Simulation summary

formula	symmetry	theory	lowest zone-centre optic mode frequency (negative when imaginary) [cm⁻¹]
monoclinic MgHgZn3S3Te2	Cm	r²SCAN	26.89